Computed values

baddeleyite (zirconium oxide), Ag-for-Zr substitution (Ag$_{\mathrm{Zr}}$), net spin 0 μB at charge +1 and 1 μB at charge 0
functional: r²SCAN
remark: the same atoms are lower as another defect; the spin is unsure; one charge is never the lowest (negative U); the carrier changes its orbital on the way; one vibration describes it poorly; the host also self-traps holes; from an extrapolated curve; such barriers missed their lab check, and real ones can be far lower
classical barrier to hole trapping by the defect in charge state 0, from configuration-coordinate curves: 0.48 eV
Marcus barrier for hole capture in charge state 0: 0.28 eV

wurtzite gallium(III) nitride (space group P6$_{3}$mc), Ge-for-Ga substitution paired with interstitial N (Ge$_{\mathrm{Ga}}$–N$_{\mathrm{i}}$), net spin 2 μB at charge +2 and 1 μB at charge +1
functional: r²SCAN
remark: the pair isn't bound at some charges; the carrier changes its orbital on the way; from an extrapolated curve; such barriers missed their lab check, and real ones can be far lower
classical electron capture barrier at charge +2 from the configuration coordinate diagram: 0.24 eV

4H-carborundum (space group P6$_{3}$mc), N-for-C substitution paired with a C vacancy defect (N$_{\mathrm{C}}$–v$_{\mathrm{C}}$), on the hexagonal site of C and the quasi-cubic site of C, net spin 0 μB at charge +1 and 1 μB at charge 0, in a metastable form at charge 0
functional: HSE
remark: from an extrapolated curve; such barriers missed their lab check, and real ones can be far lower
classical electron capture barrier at charge +1 from the configuration coordinate diagram: 0.10 eV

diamond cubic elemental silicon, substitutional Al paired with interstitial C (Al$_{\mathrm{Si}}$–C$_{\mathrm{i}}$), net spin 0 μB at charge +1 and 1 μB at charge 0, in a metastable form at charge +1
functional: HISS
remark: the same atoms are lower as another defect; one charge would lose its carrier to a band; such barriers missed their lab check, and real ones can be far lower
classical barrier to hole trapping by the defect in charge state 0, from configuration-coordinate curves: 0.10 eV
Marcus barrier for hole capture in charge state 0: 0.10 eV

alpha-aluminium oxide, Pt-for-Al substitution (Pt$_{\mathrm{Al}}$), net spin 1 μB at charge +2 and 0 μB at charge +1
functional: HSE
remark: such barriers missed their lab check, and real ones can be far lower
classical barrier to hole trapping by the defect in charge state +1, from configuration-coordinate curves: 0.18 eV

β-trisilicon tetranitride, Hf-for-Si substitution paired with a N vacancy defect (Hf$_{\mathrm{Si}}$–v$_{\mathrm{N}}$), on the N site with 3 Si neighbours at a mean 1.74 Å, net spin 1 μB at charge -2 and 0 μB at charge -3
functional: DD-r²SCAN
remark: such barriers missed their lab check, and real ones can be far lower
classical electron capture barrier at charge -2 from the configuration coordinate diagram: 0.00 eV
Marcus-theory energy barrier to electron capture, initial charge -2: 0.01 eV

rutile titania, Pt-for-Ti substitution (Pt$_{\mathrm{Ti}}$), net spin 0 μB at charge 0 and 1 μB at charge -1
functional: DD-r²SCAN
remark: depends on the cell's size; from an extrapolated curve; such barriers missed their lab check, and real ones can be far lower
classical electron capture barrier at charge 0 from the configuration coordinate diagram: 0.00 eV
Marcus-theory energy barrier to electron capture, initial charge 0: 0.00 eV

C (space group Fd-3m), Ag on C's site, net spin 2 μB at charge -1 and 1 μB at charge -2
functional: HISS
remark: the spin is unsure; from an extrapolated curve; such barriers missed their lab check, and real ones can be far lower
classical electron capture barrier at charge -1 from the configuration coordinate diagram: 2.37 eV

tetragonal stannous oxide, O vacancy defect (v$_{\mathrm{O}}$), net spin 1 μB at charge +1 and 0 μB at charge 0
functional: HSE
remark: one charge is never the lowest (negative U); such barriers missed their lab check, and real ones can be far lower
classical electron capture barrier at charge +1 from the configuration coordinate diagram: 0.00 eV
classical barrier to hole trapping by the defect in charge state 0, from configuration-coordinate curves: 0.04 eV

indium gallium zinc oxide (space group P2/m), Al-for-Ga substitution paired with a Ga vacancy defect (Al$_{\mathrm{Ga}}$–v$_{\mathrm{Ga}}$), with its cations ordered, net spin 1 μB at charge 0 and 0 μB at charge -1
functional: HISS
remark: one charge is never the lowest (negative U); such barriers missed their lab check, and real ones can be far lower
classical electron capture barrier at charge 0 from the configuration coordinate diagram: 0.00 eV
Marcus-theory energy barrier to electron capture, initial charge 0: 0.00 eV
Marcus barrier for hole capture in charge state -1: 0.10 eV

cubic yttrium(III) oxide (space group Ia$\bar{3}$), Si-for-Y substitution (Si$_{\mathrm{Y}}$), on the Y site with 6 O neighbours at a mean 2.28 Å, net spin 1 μB at charge +2 and 0 μB at charge +1
functional: r²SCAN
remark: the host also self-traps holes; from an extrapolated curve; such barriers missed their lab check, and real ones can be far lower
classical barrier to hole trapping by the defect in charge state +1, from configuration-coordinate curves: 0.19 eV
Marcus barrier for hole capture in charge state +1: 0.21 eV

tetragonal rutile stannic oxide, Cu-for-Sn substitution (Cu$_{\mathrm{Sn}}$), net spin 4 μB at charge +1 and 3 μB at charge 0, in a metastable form at charge 0
functional: HISS
remark: the spin is unsure; a real capture probably passes through an excited state; from an extrapolated curve; such barriers missed their lab check, and real ones can be far lower
classical electron capture barrier at charge +1 from the configuration coordinate diagram: 1.07 eV

zincite (zinc(II) oxide), N-for-O substitution paired with a Zn vacancy defect (N$_{\mathrm{O}}$–v$_{\mathrm{Zn}}$), net spin 1 μB at charge +2 and 2 μB at charge +1
functional: HSE
remark: one charge is never the lowest (negative U); the same atoms are lower as another defect; it has rearranged away from the named sites; the carrier changes its orbital on the way; one vibration describes it poorly; from an extrapolated curve; such barriers missed their lab check, and real ones can be far lower
classical electron capture barrier at charge +2 from the configuration coordinate diagram: 1.49 eV
Marcus-theory energy barrier to electron capture, initial charge +2: 0.23 eV
Marcus barrier for hole capture in charge state +1: 0.12 eV

wurtzite aluminium nitride (space group P6$_{3}$mc), interstitial Al (Al$_{\mathrm{i}}$), net spin 1 μB at charge 0 and 0 μB at charge -1, in a metastable form at charge 0
functional: HISS
remark: such barriers missed their lab check, and real ones can be far lower
classical electron capture barrier at charge 0 from the configuration coordinate diagram: 0.00 eV
Marcus-theory energy barrier to electron capture, initial charge 0: 0.00 eV

monoclinic hafnium dioxide (space group P2$_{1}$/c), interstitial Fe (Fe$_{\mathrm{i}}$), net spin 3 μB at charge +1 and 2 μB at charge 0
functional: HSE
remark: a lower electronic state was found; the carrier changes its orbital on the way; a real capture probably passes through an excited state; one vibration describes it poorly; from an extrapolated curve; such barriers missed their lab check, and real ones can be far lower
classical electron capture barrier at charge +1 from the configuration coordinate diagram: 0.04 eV

sinoite (disilicon dinitride oxide), Sb-for-Si substitution (Sb$_{\mathrm{Si}}$), net spin 0 μB at charge -1 and 1 μB at charge -2
functional: DD-r²SCAN
remark: one charge is never the lowest (negative U); the same atoms are lower as another defect; such barriers missed their lab check, and real ones can be far lower
classical electron capture barrier at charge -1 from the configuration coordinate diagram: 0.04 eV
Marcus-theory energy barrier to electron capture, initial charge -1: 0.03 eV

hafnium zirconate (space group Pc), Sb-for-Hf substitution (Sb$_{\mathrm{Hf}}$), net spin 0 μB at charge +1 and 1 μB at charge 0
functional: HISS
remark: one charge is never the lowest (negative U); the host also self-traps holes; such barriers missed their lab check, and real ones can be far lower
classical barrier to hole trapping by the defect in charge state 0, from configuration-coordinate curves: 1.84 eV
Marcus barrier for hole capture in charge state 0: 0.98 eV

Cu2O (space group Pn-3m), Mg on Cu's site, net spin 1 μB at charge 0 and 0 μB at charge -1, in a metastable form at charge 0
functional: r²SCAN
remark: one charge would lose its carrier to a band; from an extrapolated curve; such barriers missed their lab check, and real ones can be far lower
classical barrier to hole trapping by the defect in charge state -1, from configuration-coordinate curves: 1.78 eV

β-gallia, Pb-for-Ga substitution (Pb$_{\mathrm{Ga}}$), on the Ga site with 6 O neighbours at a mean 2.00 Å, net spin 1 μB at charge 0 and 0 μB at charge -1
functional: HSE
remark: one charge is never the lowest (negative U); the host also self-traps holes; such barriers missed their lab check, and real ones can be far lower
classical barrier to hole trapping by the defect in charge state -1, from configuration-coordinate curves: 1.47 eV
Marcus barrier for hole capture in charge state -1: 1.26 eV

zinc-blende SiGe, C-for-Si substitution paired with interstitial H (C$_{\mathrm{Si}}$–H$_{\mathrm{i}}$), an ordered alloy, net spin 1 μB at charge 0 and 0 μB at charge -1, in a metastable form at charge -1
functional: DD-r²SCAN
remark: the same atoms are lower as another defect; from an extrapolated curve; such barriers missed their lab check, and real ones can be far lower
classical barrier to hole trapping by the defect in charge state -1, from configuration-coordinate curves: 0.47 eV